Computed values

Within r2SCAN, the (10-12) surface of ReRuB2 in P-6m2 is found to have a γ_surf of 3.00 J/m^2.
the Mn₃Co₈Si₅(210) surface in Pm-3m was studied in r2SCAN, where its γ_surf equals 2.51 J/m^2.